DFT results

[HSE06] Ba2 O6 Se1 Sr1 (Fm-3m): volume = 14.6 Å³/atom
[HSE06] Ag1 As1 Cl6 Rb1 (C2): volume = 32.4 Å³/atom